Compound; Space group; Method; Result
sodium lead oxide Na6PbO5; I4mm, tetragonal; r²SCAN; "bulk over shear modulus 1.86; longitudinal sound speed 5.20 km/s; transverse sound speed 2.91 km/s; mean sound speed 3.24 km/s; Debye temperature 403 K; minimum lattice thermal conductivity 1.1 W/(m K)"
intermetallic TaCoAl5; P4/mmm, tetragonal; r²SCAN; "states at Fermi level with spin-orbit coupling 0.44 per eV per atom; cohesive energy with spin-orbit coupling 4.60 eV/atom"
Nb11Ru; Immm; r²SCAN; "elastic constant (C44) 27.9 GPa; elastic constant (C55) 65.4 GPa; elastic constant (C66) 20.9 GPa"
AgVF6; R-3m; r²SCAN; "nearest neighbours (V–F) 1.78 Å; nearest neighbours (Ag–F) 2.64 Å"